Computed values

clean Co(0001), ordered monolayer of the phosphonic acid C8H19O3P (R-PO(OH)2 → RPO3* + H2, R = octyl), molecules packed at 4.76 per nm², 1 to a cell by BEEF-vdW on rev-vdW-DF2 geometries (remark: not checked against measurements; uncertain by about 0.2 μB) → change in the ferromagnetic slab's spin moment on coating 0.6 μB per molecule